Calculated properties

monoclinic PbGeBr$_{4}$ (C2/m), using the PbGeCl$_{4}$ cell parameters
functional: DFT (PBEsol)
remark: doubtful
conduction-band effective mass: 0.36 m0

rhombohedral LaY$_{2}$ScO$_{6}$ (R3)
functional: AM05
conduction-band effective mass: 0.92 m0

α-cristobalite-like carbon dioxide (P4$_{1}$2$_{1}$2), -2.4% biaxial strain parallel to (001)
functional: DFT-LDA
conduction-band effective mass: 0.84 m0

monoclinic HgBe$_{3}$S$_{4}$ (Cm)
functional: DFT (PBE)
conduction-band effective mass: 0.27 m0

HfZrN$_{2}$Br$_{2}$, two-dimensional structure, uniaxial strain of +6% in the sheet plane, transverse to the shortest primitive vector
functional: DFT-LDA
conduction-band effective mass: 0.63 m0

cubic rubidium selenide
functional: DFT (PBEsol)
conduction-band effective mass: 0.31 m0

monoclinic AuGaBr$_{4}$ (C2/m)
functional: DFT-LDA
conduction-band effective mass: 0.47 m0

rhombohedral HfSi$_{5}$C$_{6}$ (R3)
functional: GFN1-xTB (tight binding)
remark: doubtful
conduction-band effective mass: 5.92 m0

orthorhombic BaPbTi$_{2}$O$_{6}$ (Pmm2)
functional: DFT (PBE)
remark: doubtful
conduction-band effective mass: 0.70 m0

trigonal In$_{4}$Se$_{3}$S (P3m1), P3m1-type order, 0% pairs of dissimilar atoms
functional: PBE+D3(BJ)
conduction-band effective mass: 0.08 m0

Ba3HfZr2O9 (P4/mmm)
functional: DFT (r2SCAN)
conduction-band effective mass: 0.53 m0

Ba2ZnN2 (I4/mmm), -1% biaxial strain in the (100) plane
functional: DFT (r2SCAN)
conduction-band effective mass: 0.70 m0

tetragonal CdSnO$_{2}$ (P4/nmm), at p = 1 GPa
functional: GLLB-SC
conduction-band effective mass: 0.52 m0

monoclinic Cs$_{3}$La$_{3}$Si$_{2}$Cl$_{4}$ (Cc)
functional: DFT (PBE)
remark: doubtful
conduction-band effective mass: 0.84 m0

monoclinic Ga$_{3}$PAs$_{2}$ (Cc), ε$_{biax}$ = +2.25% in the (010) plane, all other strains zero
functional: DFT-LDA
conduction-band effective mass: 0.03 m0

SrBaF4 (P4/mmm)
functional: WC
conduction-band effective mass: 0.52 m0